r²SCAN run on RbKCdSn (Amm2) finished: bulk modulus K = 15 GPa
SevenNet-0 (machine-learned potential) run on AlCu₃Co (I4mm, No. 107) (remark: doubtful: it relaxed to a cell whose proportions differ from the given one's by over 8%) finished: bulk modulus K = 148 GPa
r²SCAN run on ordered Mg₀.₂₅Cd₀.₇₅Te₀.₂₅Se₀.₇₅ (R3m, No. 160) finished: bulk modulus K = 48 GPa
PET-MAD-S 1.6+D3(BJ) (machine-learned potential) run on germanium(IV) sulfide (GeS₂) (P2₁/c, No. 14) finished: bulk modulus K = 16 GPa [experiment: GeS2 (amorphous): bulk modulus 13.5 GPa]
EAM (force field) run on WPd7Pt (Imm2) finished: bulk modulus K = 189 GPa
GGA-PBEsol run on Zn₃SrBa₂O₆ (C2, No. 5) finished: bulk modulus K = 94 GPa
PET-OMat-S (machine-learned potential) run on Ga₆InP₃NSb₃ (Cm, No. 8) finished: bulk modulus K = 57 GPa
HSE06 run on AlCsTe₂ (C2/c, No. 15) finished: bulk modulus K = 10 GPa
GGA-PBEsol run on Rh₄WMg₃ (I4/mmm, No. 139) finished: bulk modulus K = 164 GPa
GGA-PBEsol run on Al₃PdCo₂Zr₃ (P6̄2m, No. 189) finished: bulk modulus K = 153 GPa
r²SCAN run on YbLaSe₂S (Cmc2₁, No. 36) finished: bulk modulus K = 69 GPa
PET-OMAD-S (machine-learned potential) run on Al6SbPAs4 (Cm) finished: bulk modulus K = 66 GPa
GGA-PBEsol run on Bi₃Zn₄Sr₄AsF₄ (I4mm, No. 107) finished: bulk modulus K = 48 GPa
MACE-MPA-0 (machine-learned potential) run on Cu5NiSb2 (I4/mmm) finished: bulk modulus K = 110 GPa
LDA run on ordered Ba₀.₇₅Ca₀.₂₅O (Pm3̄m, No. 221) finished: bulk modulus K = 91 GPa
GGA-PBEsol run on MgNb2Ir3 (P4/mmm) finished: bulk modulus K = 208 GPa
GGA-PBEsol run on In₅NP₂As₂ (Cm, No. 8) finished: bulk modulus K = 69 GPa
MACE-MPA-0 (machine-learned potential) run on CrCo7Rh (Imm2) finished: bulk modulus K = 201 GPa
GGA-PBEsol run on Co₆Nb₄Ta₃ (R3̄m, No. 166) finished: bulk modulus K = 239 GPa
MACE-MPA-0 (machine-learned potential) run on SnIn₃Ag₂Cu₂Ni₄ (Imm2, No. 44) finished: bulk modulus K = 82 GPa
GGA-PBEsol run on Ni₆VGe₆ (P6/mmm, No. 191) finished: bulk modulus K = 170 GPa
SevenNet-l3i5 (machine-learned potential) run on In₄CuAg (P4/mmm, No. 123) finished: bulk modulus K = 49 GPa
PET-OMat-S (machine-learned potential) run on V₃P (I4̄, No. 82) finished: bulk modulus K = 188 GPa
GGA-PBEsol run on Ta3NbRu4 (P4/mmm) finished: bulk modulus K = 260 GPa
GGA-PBEsol run on Ir2Zn2B (P4/mbm) finished: bulk modulus K = 219 GPa
PET-OMat-S (machine-learned potential) run on ScAl4As3Se3 (Pmm2) finished: bulk modulus K = 39 GPa
PET-OMAD-S (machine-learned potential) run on CdBeSSe (P3m1, No. 156) finished: bulk modulus K = 63 GPa
MACE-MPA-0 (machine-learned potential) run on Nb₂TaGe₆ (C222, No. 21) finished: bulk modulus K = 183 GPa
GGA-PBEsol run on MgBiO3 (R3) finished: bulk modulus K = 116 GPa
PET-OMAD-S (machine-learned potential) run on InZnZr₂ (Pmmm, No. 47) finished: bulk modulus K = 100 GPa
PET-OMAD-S (machine-learned potential) run on CuSnSb2 (I-42d) finished: bulk modulus K = 52 GPa
SevenNet-0 (machine-learned potential) run on CaYAl2Si2 (C2/m) finished: bulk modulus K = 57 GPa